Simulation summary

With MACE-MPA-0 (machine-learned potential), we obtain for Fe6AlSnC2 in Fm-3m an E_form of -0.1 eV atom⁻¹. Calculations on FePdPtAu5 in Pmm2 with GGA-PBEsol (remark: not the ground state) yield a total magnetic moment per atom of 0.4 μB per atom. With HLE17, we obtain for Mg6S5Te in R3 a theoretical bandgap of 3.7 eV. With PET-OMat-S (machine-learned potential), we obtain for HfIr5In4 in P4/mmm an E_form of -0.3 eV atom⁻¹. With LDA+U, we obtain for lead iron tantalate in P4/mmm (-3.6% biaxial strain in the (110) plane, other dimensions held) (remark: not the ground state; doubtful: so small a gap may close between the k-points) a theoretical bandgap of 0.1 eV. With SevenNet-l3i5 (machine-learned potential), we obtain for BaAl2Zr2O8 in P-3 an elastic stiffness c44 of 19.67 GPa, a Hill-averaged Poisson ratio of 0.336, a polycrystalline longitudinal sound velocity of 5.174 km s⁻¹, an aggregate shear-wave velocity V_S of 2.569 km s⁻¹ and an elastic Debye temperature θ_D of 325.2 K. Calculations on Y4Ir3Au in P4/mmm (+1% uniaxial strain along [100]) with MACE-MPA-0 (machine-learned potential) yield a strain energy of 0.445 meV/atom and a longitudinal stress in uniaxial tension (+) or compression (−) of 0.680 GPa. With GGA-PBEsol, we obtain for TaWCo9Cu in R3m a V/N of 11 Å^3/atom.